We ran r²SCAN+rVV10 on MnCoSb₂ (#164) and found that its theoretical density is 7.93 g/cc, its energy above the convex hull of competing phases is 6 meV/atom, its cohesive energy per atom is 3.70 eV/atom and its total DOS at the Fermi energy is 0.32 per eV per atom.